crystal & space group & system & functional & remark & compression modulus [GPa] \\
\hline
CrRu2Ga2 & I4/mmm & - & MACE-MPA-0 (machine-learned potential) & - & 186 \\
MgAsP & I2$_1$2$_1$2$_1$ & 1/1 SL & r2SCAN meta-GGA & - & 45 \\
MgZnPN$_3$ & Cm & 1/1 SL & PET-OMat-S (machine-learned potential) & - & 158 \\
NbVFe & P4/mmm & 1/1 SL & r2SCAN meta-GGA & doubtful & 159 \\
WMoRuRh & P4mm & 1/1 SL & PET-OMat-S (machine-learned potential) & - & 269 \\
Hf$_3$Zr$_3$FeSe$_2$ & P$\bar{6}$2m & 1/1 SL & MACE-MPA-0 (machine-learned potential) & - & 140 \\
Ti$_2$In$_2$N & R$\bar{3}$m & - & PET-OMat-S (machine-learned potential) & - & 101 \\
MgZrCo$_2$Ni$_2$ & Imm2 & 1/1 SL & DFT (PBEsol) & - & 172 \\